| Compound | Space group | Case | Functional | Remark | Largest shift of a host atom [Å] |
|---|---|---|---|---|---|
| tetragonal InGa2AlAs4 | #121 | neutral Li_i defect, calculated in a cell of 32 atoms | r2SCAN | - | 0.115 |
| tetragonal Ca4MgAg | #123 | neutral Ag_i defect, calculated in a cell of 24 atoms | r2SCAN | - | 0.374 |
| CaSc2Zr3N6 | P-1 | neutral H interstitial, 36-atom cell | r2SCAN | - | 0.170 |
| cubic Ba2ScPbO6 | #225 | neutral C_i defect, calculated in a cell of 30 atoms | r2SCAN | - | 1.000 |
| monoclinic ZrSe2Br2 | #12 | neutral Se_i defect, calculated in a cell of 30 atoms | r2SCAN+D3(BJ) | - | 0.544 |
| orthorhombic LaGaOSe2 | #29 | neutral Li_i defect, calculated in a cell of 40 atoms | r2SCAN | - | 0.411 |
| tetragonal V2CoNiSi2 | #115 | neutral Co_V defect, calculated in a cell of 24 atoms | PBEsol | - | 0.082 |
| tetragonal ZrPd9Sb2 | #123 | neutral O_i defect, calculated in a cell of 24 atoms | r2SCAN | - | 0.357 |
| monoclinic SrAlNbO5 | #15 | neutral Sr_i defect, calculated in a cell of 32 atoms | r2SCAN | - | 1.468 |
| La5YSb6 | C2/m | neutral Cu interstitial, 36-atom cell | r2SCAN | - | 0.164 |
| monoclinic Ba2MgAl2As4 | #12 | neutral O_i defect, calculated in a cell of 36 atoms | r2SCAN | - | 0.605 |
| monoclinic As2Te5 | #12 | neutral Te_i defect, calculated in a cell of 35 atoms | rVV10 | - | 0.628 |
| rhombohedral Pd3Tl2S2 | #166 | neutral N_i defect, calculated in a cell of 28 atoms | r2SCAN | - | 0.527 |
| Ga2Al3As4Sb | Imm2 | neutral F interstitial, 30-atom cell | r2SCAN | - | 0.408 |
| trigonal Nb10Sn7 | #162 | neutral O_i defect, calculated in a cell of 34 atoms | r2SCAN | - | 0.397 |
| tetragonal IrMnO4 | #109 | neutral O_i defect, calculated in a cell of 24 atoms | r2SCAN | - | 0.520 |
| orthorhombic Na2NiO2 | #36 | neutral V_O defect (6-fold site), calculated in a cell of 30 atoms | r2SCAN | - | 0.092 |
| CrAl8 | I4/mmm | neutral H interstitial, 27-atom cell | r2SCAN | - | 0.050 |
| triclinic Ta3As | #1 | neutral C_i defect, calculated in a cell of 32 atoms | r2SCAN | - | 0.327 |
| InGa7Te2Se6 | P3m1 | neutral In interstitial, 48-atom cell | r2SCAN+D3(BJ) | - | 0.423 |
| tetragonal SrMg2N2 | #99 | neutral N_i defect, calculated in a cell of 30 atoms | r2SCAN | - | 0.753 |
| tetragonal TiSiC2 | #115 | neutral H_i defect, calculated in a cell of 32 atoms | r2SCAN | - | 0.168 |
| tetragonal LiMgBN2 | #119 | neutral Mg_i defect, calculated in a cell of 45 atoms | r2SCAN | - | 3.394 |
| cubic WCr3 | #225 | neutral O_i defect, calculated in a cell of 32 atoms | r2SCAN | - | 0.324 |
| tetragonal PtNi4 | #87 | neutral H_i defect, calculated in a cell of 30 atoms | r2SCAN | - | 0.053 |
| In2Te | P-3m1 | neutral In interstitial, 54-atom cell | r2SCAN | - | 0.356 |
| hexagonal Zr3VC2 | #194 | neutral Zr_i defect, calculated in a cell of 36 atoms | r2SCAN | not the ground state | 0.711 |
| monoclinic Hg3Zn5SSe7 | #6 | neutral Li_i defect, calculated in a cell of 32 atoms | r2SCAN | - | 0.199 |
| tetragonal Ag2CuInS4 | #82 | neutral Li_i defect, calculated in a cell of 32 atoms | r2SCAN | - | 0.186 |
| triclinic La3Au3Zn8 | #2 | neutral Au_i defect, calculated in a cell of 28 atoms | r2SCAN | - | 1.785 |
| monoclinic Sc3Ni7B2 | #12 | neutral N_i defect, calculated in a cell of 36 atoms | r2SCAN | - | 0.339 |
| monoclinic BaLaNiBiO6 | #8 | neutral V_O defect (site 3 of 4), calculated in a cell of 30 atoms | r2SCAN | - | 0.456 |